DFT results

Si segregant at the N-terminated Ir(111)/TiN(111) coincidence interface, one impurity atom per 1.02 nm², near-coincidence match of 16:13 surface cells, in-plane rotation 13.9°, misfit accommodated by straining TiN 0.8% and 0.8%; DFT-r2SCAN (remark: not checked against measurements; an idealized interface, with no sites tried inside the TiN); surface segregation energy E_seg^surf relative to substitution in bulk Ir, solute on the Ir fracture surface (negative if bound) -1.34 eV
phosphorus at the Σ5 (001) twist grain boundary in face-centered cubic iridium, area per solute atom of 0.74 nm²; DFT-r2SCAN (remark: not checked against measurements); surface binding energy of the solute relative to a substitutional site in bulk Ir, negative for binding, at the most stable site on either fracture surface -4.41 eV